DFT results

## Au8 Ca1 La2 (C2/m)
r2SCAN results
main component Vzz of the EFG tensor at Ca: 1.97 ×10²¹ V/m²
Ca-site field-gradient asymmetry parameter: 0.74
modulus of the calcium nuclear quadrupole coupling e²Qq/h: 1.94 MHz
highest zero-field quadrupole resonance frequency of the Ca nuclei: 0.393 MHz
main component Vzz of the EFG tensor at La: 7.56 ×10²¹ V/m²
La-site field-gradient asymmetry parameter: 0.33

## I8 Mn3 V1 (R-3m)
r2SCAN+U+rVV10 results
main component Vzz of the EFG tensor at Mn: 0.145 ×10²¹ V/m²
Mn-site field-gradient asymmetry parameter: 0.61
modulus of the manganese nuclear quadrupole coupling e²Qq/h: 1.16 MHz
highest zero-field quadrupole resonance frequency of the Mn nuclei: 0.327 MHz
main component Vzz of the EFG tensor at V: 0.138 ×10²¹ V/m²
V-site field-gradient asymmetry parameter: 0.00

## YZrPd6 (P4/mmm)
r2SCAN results
main component Vzz of the EFG tensor at Y: 0.58 ×10²¹ V/m²
Y-site field-gradient asymmetry parameter: 0.00
main component Vzz of the EFG tensor at Zr: -0.63 ×10²¹ V/m²
Zr-site field-gradient asymmetry parameter: 0.00
modulus of the zirconium nuclear quadrupole coupling e²Qq/h: 2.69 MHz
highest zero-field quadrupole resonance frequency of the Zr nuclei: 0.808 MHz

## MoCuP2 (P63/mmc)
r2SCAN results
main component Vzz of the EFG tensor at Mo: -0.32 ×10²¹ V/m²
Mo-site field-gradient asymmetry parameter: 0.00
modulus of the molybdenum nuclear quadrupole coupling e²Qq/h: 0.173 MHz
highest zero-field quadrupole resonance frequency of the Mo nuclei: 0.052 MHz
main component Vzz of the EFG tensor at Cu: -2.38 ×10²¹ V/m²
Cu-site field-gradient asymmetry parameter: 0.00

## (NH4)2SrFe(CN)6 (P21/c)
r2SCAN+rVV10 results
main component Vzz of the EFG tensor at Sr: 1.45 ×10²¹ V/m²
Sr-site field-gradient asymmetry parameter: 0.63
modulus of the strontium nuclear quadrupole coupling e²Qq/h: 10.7 MHz
highest zero-field quadrupole resonance frequency of the Sr nuclei: 1.73 MHz
main component Vzz of the EFG tensor at Fe: 0.32 ×10²¹ V/m²
Fe-site field-gradient asymmetry parameter: 0.95

## La3AsSe6 (Cmc21)
r2SCAN+rVV10 results
main component Vzz of the EFG tensor at As: -8.02 ×10²¹ V/m²
As-site field-gradient asymmetry parameter: 0.51
modulus of the arsenic nuclear quadrupole coupling e²Qq/h: 60.3 MHz
highest zero-field quadrupole resonance frequency of the As nuclei: 31.5 MHz

## B1 H6 Rb3 (Cmc21)
r2SCAN results
main component Vzz of the EFG tensor at B: -0.075 ×10²¹ V/m²
B-site field-gradient asymmetry parameter: 0.33
modulus of the boron nuclear quadrupole coupling e²Qq/h: 0.074 MHz
highest zero-field quadrupole resonance frequency of the B nuclei: 0.038 MHz

## TlScGeBr6 (P312)
r2SCAN+rVV10 results
main component Vzz of the EFG tensor at Ge: -0.096 ×10²¹ V/m²
Ge-site field-gradient asymmetry parameter: 0.00
modulus of the germanium nuclear quadrupole coupling e²Qq/h: 0.453 MHz
highest zero-field quadrupole resonance frequency of the Ge nuclei: 0.076 MHz
main component Vzz of the EFG tensor at Br: -15.0 ×10²¹ V/m²
Br-site field-gradient asymmetry parameter: 0.32

## Al3 Br1 Ge3 Na4 O12 (P-43n)
r2SCAN results
main component Vzz of the EFG tensor at O: 9.11 ×10²¹ V/m²
O-site field-gradient asymmetry parameter: 0.26
modulus of the oxygen nuclear quadrupole coupling e²Qq/h: 5.64 MHz
highest zero-field quadrupole resonance frequency of the O nuclei: 1.67 MHz
main component Vzz of the EFG tensor at Br: 0.00 ×10²¹ V/m²

## Ga1 Pt1 Rh1 Zn1 (Pmmm)
r2SCAN results
main component Vzz of the EFG tensor at Ga: 2.06 ×10²¹ V/m²
Ga-site field-gradient asymmetry parameter: 0.18
modulus of the gallium nuclear quadrupole coupling e²Qq/h: 8.50 MHz
highest zero-field quadrupole resonance frequency of the Ga nuclei: 4.27 MHz

## Au5 Br1 Rb8 (I-4)
r2SCAN results
main component Vzz of the EFG tensor at Br: 1.21 ×10²¹ V/m²
Br-site field-gradient asymmetry parameter: 0.00
modulus of the bromine nuclear quadrupole coupling e²Qq/h: 9.02 MHz
highest zero-field quadrupole resonance frequency of the Br nuclei: 4.51 MHz

## Ba2 Zn1 (Cmc21)
r2SCAN results
main component Vzz of the EFG tensor at Zn: -2.83 ×10²¹ V/m²
Zn-site field-gradient asymmetry parameter: 0.55
modulus of the zinc nuclear quadrupole coupling e²Qq/h: 8.35 MHz
highest zero-field quadrupole resonance frequency of the Zn nuclei: 2.38 MHz